{"formula": "bare Ta(110) slab", "case": "In atom (in CH3In; bonded to C, and to 3 Ta of the surface) of reacted InMe3 (split into CH3In (on Ta) and 2 × CH3 (on Ta)), coverage 0.81 per nm²", "xc": "RPBE ΔSCF on r²SCAN+rVV10 geometries", "remark": "not checked against measurements; other products may be lower", "work-function-corrected In 3d5/2 core-level shift relative to In bonded to 3 C in gaseous InMe3 (adsorbate-free surface Φ added) [eV]": -1.97}
{"formula": "a-In-Ga-O (cation ratio In:Ga = 1:2)", "case": "Ga atom (neighbours O at 1.85, 1.89 and 1.94 Å; H at 1.56 Å; nearest metal In at 3.02 Å; 1.56 Å from the defect) at an O vacancy holding one H (charge +1; as H on metal; the missing O was bonded to 3 Ga; nearest metals Ga at 1.6 Å, Ga at 2.8 Å, Ga at 2.9 Å, In at 3.1 Å and Ga at 3.5 Å)", "xc": "HSE06 ΔSCF on r²SCAN geometries", "remark": "not checked against measurements; a learned potential made the glass; without the cell's charged background, about 0.2 eV higher per unit of positive charge", "Ga 2p core-level binding energy shift relative to the Ga average in the defect-free film [eV]": -0.10}
{"formula": "amorphous AlF3", "case": "reaction Al* + 3 F* + TMEDA(g) → Al vacancy + AlF3(TMEDA)(g) (TMEDA = tetramethylethylenediamine) at a top Al atom (originally bonded to 5 F), 1.39 nm² cell", "xc": "r²SCAN+rVV10", "remark": "not checked against measurements; one site of one small amorphous model", "overall ΔE per removed atom [eV]": 2.08}
{"formula": "the aqueous cleavage of the B-N bond of B(NH2)2-NHB(NH2)2 (a cluster model of boron nitride) by HF with H3O⁺", "case": "3 further explicit waters, etchant at 1 mol/L, its parts already together, associative path", "xc": "LC-ωPBE-D3(BJ)/SMD//B3LYP-D4", "remark": "this method missed its lab check; in ωB97M-V/SMD it lies below a neighboring minimum, so is no barrier from that side", "G_rel of the 3rd TS (H transfer, T = 25 °C, zero at separated reactants) [kJ mol⁻¹]": -65.0, "ΔG_TS4 relative to the sum of the isolated reactants (H transfer, T = 25 °C) [kJ mol⁻¹]": -67.8}
{"formula": "amorphous In2O3", "case": "O atom (bonded to 4 In; 3.31 Å from the defect) at an O vacancy with one H 2.1 Å away (charge -1; as H on metal; the missing O was bonded to 3 In; the metals nearest to the vacant site are In at 1.6 Å, In at 1.8 Å, In at 2.1 Å, In at 3.6 Å and In at 3.8 Å)", "xc": "r2SCAN meta-GGA", "remark": "not checked against measurements; a learned potential made the glass; it may ionize in a larger cell; metals trap two of the electrons, and in HSE06 such forms are almost never as stable as charge +1; without the cell's charged background, about 0.2 eV higher per unit of positive charge; with the core hole its sign may differ", "initial-state chemical shift of the O 1s binding energy from its mean in the defect-free film [eV]": -0.15, "initial-state ΔBE(O 1s) vs. the same atom without the defect [eV]": -0.25}
{"formula": "HfZrO4 (HZO)", "sg": "Pc", "case": "W–vacancy defect pair (WHf–VHf), polar orthorhombic phase, Hf and Zr in alternate (001) planes, charge -1, spin 1/2, about C1 symmetry, nucleus: O with 1 Hf at 2.12 Å, 1 Zr at 2.15 Å and 1 O at 2.23 Å, with the most spin", "xc": "PBEsol on HSE06 geometries", "remark": "this charge is never the stable one", "¹⁷O isotropic hyperfine coupling constant [MHz]": -25.7, "A_dip(¹⁷O) (A∥ = A_iso + 2A_dip) [MHz]": -105, "¹⁷O quadrupolar coupling constant C_Q [MHz]": -11.2, "local spin population from Voronoi analysis [electrons]": 0.709}
{"formula": "surface reaction cyclo[C(CHCH3)CHCHCHCH](ads) → cyclo[C(CHCH2)CHCHCHCH](ads) + H(ads) on Rh(100)", "xc": "RPBE//rev-vdW-DF2", "remark": "not checked against measurements", "ΔE_r (each adsorbed species calculated separately) [eV]": -0.12}
{"formula": "HCHO* dissociation to HCO* + H* on CO/Ir(111) with 7.8 CO species/nm²", "case": "1.03 nm² cell", "xc": "rev-vdW-DF2", "remark": "not checked against measurements; the layer rearranges into a higher form than its reference, and a lower one may exist", "ΔE_r (each adsorbed species calculated separately) [eV]": -0.56}
{"formula": "a-In–Ga–Zn–O with cation ratio In:Ga:Zn = 5:1:3", "case": "In atom (bonded to 5 O; 2.58 Å from the defect) at interstitial H (charge -1; as a hydroxyl; nearest metals Zn at 2.3 Å, In at 2.6 Å, Ga at 2.8 Å, In at 2.9 Å and Zn at 3.0 Å)", "xc": "LAK on r²SCAN geometries", "remark": "such values missed their lab check, which had only other elements; a learned potential made the glass; it may ionize in a larger cell; metals trap two of the electrons, and in HSE06 such forms are almost never as stable as charge +1", "¹¹⁵In quadrupolar coupling constant C_Q [MHz]": -190}
{"formula": "reaction Ni(Me-amd)2(g) + 2 Al(CH3)3(g) → NiAl(s) + Al(Me-amd)(CH3)2(g) + CH3NC(CH3)NCH2(g) + 1/2 H2(g) + 4 CH3(g)", "case": "Me-amd: N,N'-dimethylacetamidinate", "xc": "r²SCAN+rVV10//rev-vdW-DF2", "remark": "this method missed its lab check, putting depositions too far uphill", "ZPE-uncorrected reaction energy (electronic energies only) [eV]": 4.17, "Gibbs free energy of reaction at 200 °C and 1 bar partial pressure of each gas [eV]": 1.49, "Gibbs free energy of reaction at 300 °C and 1 bar partial pressure of each gas [eV]": 1.02, "Gibbs free energy of reaction at 400 °C and 1 bar partial pressure of each gas [eV]": 0.56}
{"formula": "a-GeO2", "case": "reaction Ge-O + HCl → Ge-Cl + H-O of one molecule with one Ge-O bond, at one 1.74 Å bond picked as typical, with the attacked Ge bonded to 4 O, and the leaving O to 2 Ge at an angle of 127° to the bond, with the molecule beside it, before it reacts", "xc": "r²SCAN+rVV10", "remark": "a learned potential made the glass", "r(Ge_attacked–O_leaving) [Å]": 1.74, "distance between the attacked Ge and the Cl of the molecule [Å]": 5.42, "r(Cl_mol···H_transferred) [Å]": 1.29, "distance between the leaving O and the transferred H [Å]": 4.29}
{"formula": "zincite (zinc(II) oxide)", "case": "N–Si defect pair (NO–SiZn), charge +1, Cs symmetry, local vibrational mode: the 7th highest of 10, in a phonon gap", "xc": "r2SCAN meta-GGA", "remark": "its lab check passed, but had no case like this", "wave number within the harmonic approximation [1/cm]": 369, "harmonic frequency with the defect's ²⁸Si replaced by ³⁰Si [1/cm]": 369, "harmonic vibrational frequency with the defect's ¹⁴N replaced by ¹⁵N [1/cm]": 368}
{"formula": "rutile SnO2", "sg": "P42/mnm", "case": "Rh on Sn's site, charge 0, spin 1/2, about D2h symmetry, nucleus: Sn with 6 O at 2.06 to 2.07 Å, 3.18 Å from the atom with the most spin, mean of 2 alike", "xc": "HSE06 hybrid DFT", "remark": "the isotropic part lacks core polarization", "Fermi contact term of the ¹¹⁹Sn hyperfine interaction [MHz]": 34.5, "anisotropic part (A∥ − a)/2 of the ¹¹⁹Sn hyperfine interaction [MHz]": -0.64}
{"formula": "surface Rh(C2H4)2 splitting into Rh(C2H4) and C2H4, all adsorbed, on Al/Rh-terminated RhAl(110) precovered with 5.9 AlCl per nm²", "case": "1.01 nm² cell", "xc": "RPBE//rev-vdW-DF2", "remark": "an adsorbed state may be short-lived; the barrier may be too high, as the path starts above the reactants' lowest state; the layer rearranges into a higher form than its reference, and a lower one may exist; the barrier may be too low, as DFT didn't follow the whole path", "reverse activation energy relative to the separately adsorbed products [eV]": 3.05}
{"formula": "a-In–Ga–Zn–O with cation ratio In:Ga:Zn = 5:1:6", "case": "O atom (bonded to 1 In and 3 Zn; 3.26 Å from the defect) at an O vacancy with one H 2.1 Å away (charge -1; as H on metal; the missing O was bonded to 2 In and 2 Zn; the metals nearest to the vacant site are In at 1.4 Å, Zn at 2.2 Å, Zn at 2.6 Å, Zn at 2.7 Å and In at 2.7 Å)", "xc": "r2SCAN meta-GGA", "remark": "such values missed their lab check; a learned potential made the glass; the structure isn't a minimum in HSE06; it may ionize in a larger cell; metals trap two of the electrons, and in HSE06 such forms are almost never as stable as charge +1", "¹⁷O quadrupole coupling constant (C_Q) [MHz]": 3.03, "EFG tensor asymmetry": 0.36}
{"formula": "layered hexagonal (held flat) AlN with Ca on 16.7% of the cation sites and Hf on 16.7% of the cation sites", "case": "clamped to the wurtzite phase's (0001) plane at 0% biaxial strain, one quasi-random Al32Ca8Hf8N48 cell", "xc": "r²SCAN+rVV10", "effective coordination number of N": 3.2, "average first-shell bond length of N [Å]": 1.902}